1. orthorhombic lithium gallium disulfide(100) slab, thickness t = 16.4 Å: r²SCAN theoretical bandgap 2.93 eV [measured: bulk LiGaS2 (Pna21): band gap = 4.15 eV]
2. TiMoFe2(110) slab (P4/mmm, tetragonal), thickness t = 6.3 Å: GGA-PBE theoretical bandgap 0.00 eV